DFT results

trigonal InMnGaF₆ in P312 by DFT-LDA -> isotropic aggregate VP 3.779 km s⁻¹, S-wave velocity of the polycrystalline material 1.670 km s⁻¹, elastic-constant Debye temperature TD 226.0 K
orthorhombic ZrNiSi₃ in Cmmm, at a pressure of 3 GPa by HISS+SOC -> electronic density of states near the Fermi level (within about 0.2 eV) 0.157 states/eV per atom
monoclinic LiAlSe₂ in Cm by r2SCAN meta-GGA -> median of the optical transition energies 6.545 eV, energy per atom referenced to the I4̄2d atomic arrangement 135.9 meV per atom
benzene I (C₆H₆), biaxial ε∥ = +0.75%, (010) plane by r2SCAN+rVV10 -> effective mass of electrons 1.64 m0
monoclinic PbMgSe₂ in Cm by GAM -> effective mass of electrons 0.23 m0
tetragonal BaNiIrSi₂ in I4̄m2 by SCAN+rVV10 -> electronic density of states near the Fermi level (within about 0.2 eV) 0.474 states/eV per atom
hexagonal Mg₃La₃RuPd₂ in P6̄2m by DFT (PBEsol) -> electronic density of states near the Fermi level (within about 0.2 eV) 0.711 states/eV per atom
orthorhombic Ga₂O₂ClBr in Pmm2 by SCAN+rVV10 -> average volume per atom 17 Å3/atom
hexagonal AgCu₅ in P6̄2m by EAM (force field) -> wavenumber of the lowest-lying optical phonon at the Brillouin zone centre (negative if imaginary) 67.90 cm-1
hexagonal SrAg₃Al₂ in P6/mmm, -3% uniaxial deformation along [0001] by HLE17 -> electronic density of states near the Fermi level (within about 0.2 eV) 0.529 states/eV per atom
YRu2NiGa4 in R-3m by r2SCAN+rVV10 -> electronic density of states near the Fermi level (within about 0.2 eV) 0.491 states/eV per atom
tetragonal CaPdSn₆ in P4/mmm by HSE12s -> electronic density of states near the Fermi level (within about 0.2 eV) 0.454 states/eV per atom